LAK on r2SCAN geometries predicts that an O atom (bonded to 1 In, 1 Ga and 1 Zn at 1.84 to 2.09 Å) in amorphous InGaZnO4 quenched at 270 K/ps (defect-free, quenched sample 5) (remark: such values missed their lab check; a learned potential made the glass) has a quadrupole coupling C_Q of ¹⁷O of 3.76 MHz.